{"formula": "low-density amorphous InGaZnO4 (5.24 g/cm³)", "case": "In atom (with a share of the trapped electrons; neighbours O at 2.03, 2.14, 2.29 and 2.37 Å; nearest metal In at 2.76 Å; 2.09 Å from the defect) at an O vacancy (charge 0; the missing O was bonded to 2 In and 2 Zn; nearest metals In at 2.1 Å, In at 2.1 Å, Zn at 2.5 Å, Zn at 2.6 Å and Ga at 3.7 Å)", "xc": "r²SCAN", "remark": "a learned potential made the glass; includes a lasting rearrangement of the glass", "additional s electron count in the atom's sphere compared with its defect-free value": 0.09}